[r2SCAN] Sc2RhPd (Fm-3m): L* (CIELAB colour) = 73, a* coordinate in CIELAB color space = 4, CIELAB b* = 22, chroma (C*ab) = 22
[r2SCAN] rhombohedral Ba₂Sr₂Zn₃ (No. 166): L* (CIELAB colour) = 79, a* coordinate in CIELAB color space = -5, CIELAB b* = 5, chroma (C*ab) = 7
[r2SCAN] CeRh2Si2 (I4/mmm): L* (CIELAB colour) = 77, a* coordinate in CIELAB color space = 3, CIELAB b* = 7, chroma (C*ab) = 8
[r2SCAN] FeCuSb2 (P-3m1): L* (CIELAB colour) = 83, a* coordinate in CIELAB color space = 1, CIELAB b* = 1, chroma (C*ab) = 2
[r2SCAN] monoclinic Hf₄CS₅ (No. 12): L* (CIELAB colour) = 69, a* coordinate in CIELAB color space = -2, CIELAB b* = 4, chroma (C*ab) = 5
[r2SCAN] orthorhombic La₂CuAl (No. 44): L* (CIELAB colour) = 82, a* coordinate in CIELAB color space = 2, CIELAB b* = 2, chroma (C*ab) = 3
[r2SCAN] monoclinic Ba₃Ag₂Sn₂ (No. 12): L* (CIELAB colour) = 74, a* coordinate in CIELAB color space = -4, CIELAB b* = 9, chroma (C*ab) = 10
[r2SCAN] monoclinic Ba₂Au₂In (No. 15): L* (CIELAB colour) = 82, a* coordinate in CIELAB color space = -1, CIELAB b* = 12, chroma (C*ab) = 12